First-principles data

PET-OMat-S (machine-learned potential) run on MnFe2 (space group P-3m1), -1% biaxial strain in the (0001) plane finished: atomic volume = 11.0 Å³ per atom
SevenNet-0 (machine-learned potential) run on MoFeCo2P2 (space group P-62m) finished: lowest optical phonon frequency at Γ (imaginary shown as negative) = 37.69 cm-1
PBEsol run on ordered Hf0.5Ti0.5O2 (space group R-3m) finished: calculated energy band gap = 1.69 eV; vs measured: Hf0.5Ti0.5O2 (orthorhombic, Pbcn): optical gap = 3.42 eV (film, as deposited, indirect allowed transition, XPS Hf:Ti 0.48:0.52, optical absorption)
PBE0 run on Na2MgSe2 (space group Ibam), +1.2% uniaxial strain along [001] finished: calculated minimum direct band gap = 3.783 eV